DFT results

crystal	symmetry	case	functional	result
MgZn6Ga2	Immm	neutral V_Ga, 27 atoms per supercell	DFT (PBEsol)	density of electronic states g(E) within roughly 0.4 eV on either side of the Fermi level 0.317 states/eV per atom
ScRuGa	P-62m	neutral V_Ga (next to 3 Ru and 6 Sc), 27 atoms per supercell	r²SCAN+SOC	density of electronic states g(E) within roughly 0.4 eV on either side of the Fermi level 0.506 states/eV per atom
Pt2CuAl	P4/mmm	Mn_Pt, 1 of 16 replaced	r²SCAN+rVV10	density of electronic states g(E) within roughly 0.4 eV on either side of the Fermi level 0.235 states/eV per atom; spin polarization near EF -18.10 %; total spin magnetic moment of the cell 4.237 μB; largest local spin magnetic moment μ_spin 3.956 μB
TiZrCN	R3m	Se_N, 1 of 7 replaced	optB86b-vdW	density of electronic states g(E) within roughly 0.4 eV on either side of the Fermi level 0.328 states/eV per atom
AuCu2	P63/mmc	-	vdW-DF3-opt1	density of electronic states g(E) within roughly 0.4 eV on either side of the Fermi level 0.316 states/eV per atom
Ta3C2N	Ama2	-	rVV10	density of electronic states g(E) within roughly 0.4 eV on either side of the Fermi level 0.455 states/eV per atom
MoSi2	Pnma	Al_Si (10-fold site), 1 of 16 replaced	DFT (PBEsol)	density of electronic states g(E) within roughly 0.4 eV on either side of the Fermi level 0.164 states/eV per atom
Co3Si	P63/mmc	In substituting for Co, 1 in 18	HISS	density of electronic states g(E) within roughly 0.4 eV on either side of the Fermi level 0.325 states/eV per atom
In3S4	I41/amd	Zr_In (6-fold site), 1 of 12 replaced	r2SCAN meta-GGA	density of electronic states g(E) within roughly 0.4 eV on either side of the Fermi level 0.382 states/eV per atom
ZrNiCuAl	F-43m	Pb substituting for Al, 1 in 8	TM	density of electronic states g(E) within roughly 0.4 eV on either side of the Fermi level 0.417 states/eV per atom
Ba4Ru3O10	Cmce	Bi substituting for Ru (site 1 of 2), 1 in 6	DFT (PBEsol)	density of electronic states g(E) within roughly 0.4 eV on either side of the Fermi level 0.502 states/eV per atom; spin polarization near EF -5.03 %; total spin magnetic moment of the cell 4.921 μB; largest local spin magnetic moment μ_spin 0.983 μB
LaMn2BSi2	P4/mmm	-	HISS	density of electronic states g(E) within roughly 0.4 eV on either side of the Fermi level 0.210 states/eV per atom; spin polarization near EF 49.75 %; largest local spin magnetic moment μ_spin 1.543 μB